First-principles data

With PBEsol, we obtain for LaCuOSe (lanthanum copper oxyselenide) [#129] (under uniaxial strain of -1% in the [100] direction) (remark: without LO-TO splitting) a top zone-centre optical mode of 443 cm^-1.